First-principles data

crystal  symmetry  functional  result  lab value
Ca4Pd  I41/amd  r2SCAN  bare conduction-electron plasma energy Ep 2.88 eV; energy of the lowest plasmon mode 8.95 eV; plasmonic figure of merit −ε′/ε″ at 633 nm 1.8; solar absorptivity of the opaque material 29 %; luminous transmittance T_lum for a 10 nm thin film 61 %; energy width ΔE of the hyperbolic window 0.00 eV  -
PtAg4Au  P4/mmm  r2SCAN  bare conduction-electron plasma energy Ep 7.47 eV; lowest unscreened intraband plasma energy over electric-field directions 6.63 eV; plasmonic figure of merit −ε′/ε″ at 633 nm 1.4; solar absorptivity of the opaque material 24 %; luminous transmittance T_lum for a 10 nm thin film 40 %; energy width ΔE of the hyperbolic window 0.00 eV  -
Li2PdH2  I4/mmm  r2SCAN  bare conduction-electron plasma energy Ep 3.24 eV; lowest unscreened intraband plasma energy over electric-field directions 0.92 eV; energy of the lowest plasmon mode 4.37 eV; interband threshold energy Eib 0.40 eV; above-plasmon transparency window width 0.00 eV; plasmonic figure of merit −ε′/ε″ at 633 nm 1.9  -
Nb10Si6C  P-31m  r2SCAN  bare conduction-electron plasma energy Ep 3.36 eV; energy of the lowest plasmon mode 20.46 eV; solar absorptivity of the opaque material 42 %; luminous transmittance T_lum for a 10 nm thin film 22 %; energy width ΔE of the hyperbolic window 0.00 eV; interband ε2 averaged over 800–2500 nm 45  -
Zn2Ga3Al  P21/m  r2SCAN  bare conduction-electron plasma energy Ep 5.30 eV; lowest unscreened intraband plasma energy over electric-field directions 3.55 eV; energy of the lowest plasmon mode 13.68 eV; plasmonic figure of merit −ε′/ε″ at 633 nm 0.46; solar absorptivity of the opaque material 25 %; luminous transmittance T_lum for a 10 nm thin film 10 %  -
Al  I4/mmm  r2SCAN  bare conduction-electron plasma energy Ep 13.27 eV; lowest unscreened intraband plasma energy over electric-field directions 12.10 eV; energy of the lowest plasmon mode 15.83 eV; plasmonic figure of merit −ε′/ε″ at 633 nm 3.8; solar absorptivity of the opaque material 7 %; luminous transmittance T_lum for a 10 nm thin film 9 %  Al (Fm-3m): plasma energy = 15.3 eV (Drude fit to optical data)
Ti3CNS  P-3m1  r2SCAN  bare conduction-electron plasma energy Ep 2.87 eV; lowest unscreened intraband plasma energy over electric-field directions 2.73 eV; energy of the lowest plasmon mode 20.16 eV; plasmonic figure of merit −ε′/ε″ at 633 nm 0.64; solar absorptivity of the opaque material 40 %; luminous transmittance T_lum for a 10 nm thin film 39 %  -
LaMgNiSi2  I-4m2  r2SCAN  bare conduction-electron plasma energy Ep 3.67 eV; lowest unscreened intraband plasma energy over electric-field directions 3.29 eV; energy of the lowest plasmon mode 14.89 eV; interband threshold energy Eib 0.34 eV; solar absorptivity of the opaque material 50 %; luminous transmittance T_lum for a 10 nm thin film 29 %  -
Ti4NbNi5Sn5  R3m  r2SCAN  bare conduction-electron plasma energy Ep 1.65 eV; lowest unscreened intraband plasma energy over electric-field directions 1.00 eV; energy of the lowest plasmon mode 15.66 eV; solar absorptivity of the opaque material 50 %; luminous transmittance T_lum for a 10 nm thin film 15 %; energy width ΔE of the hyperbolic window 0.00 eV  -
LaIrC2  Amm2  r2SCAN  bare conduction-electron plasma energy Ep 1.83 eV; lowest unscreened intraband plasma energy over electric-field directions 1.70 eV; energy of the lowest plasmon mode 13.72 eV; solar absorptivity of the opaque material 59 %; luminous transmittance T_lum for a 10 nm thin film 31 %; energy width ΔE of the hyperbolic window 0.00 eV  -
Ta6Rh5Ir  Immm  r2SCAN  bare conduction-electron plasma energy Ep 6.85 eV; lowest unscreened intraband plasma energy over electric-field directions 6.33 eV; energy of the lowest plasmon mode 14.41 eV; solar absorptivity of the opaque material 36 %; luminous transmittance T_lum for a 10 nm thin film 15 %; energy width ΔE of the hyperbolic window 0.00 eV  -
Y2In5Ga  Pbam  r2SCAN  bare conduction-electron plasma energy Ep 5.62 eV; lowest unscreened intraband plasma energy over electric-field directions 5.46 eV; energy of the lowest plasmon mode 12.40 eV; plasmonic figure of merit −ε′/ε″ at 633 nm 0.56; solar absorptivity of the opaque material 28 %; luminous transmittance T_lum for a 10 nm thin film 16 %  -